{"compound": "Cu2InAlO4", "space_group": "P-3m1", "method": "PBE+U+D3(BJ)", "remark": "without LO-TO splitting", "highest Γ-point phonon frequency [cm⁻¹]": 724}